First-principles data

Cd2FN (I41/amd, #141) / r2SCAN+D3(BJ) / formation energy: -0.71 eV/atom